First-principles data

Task: estimate the r²SCAN result for Sc6GaSi2 in P-62m.
Answer: formation energy -0.63 eV per atom

Q: What does r²SCAN+U+rVV10 give for MnSn2I6 in C2/m (remark: the magnetic order is undecided)?
A: The net magnetization is 0.00 Bohr magnetons per atom.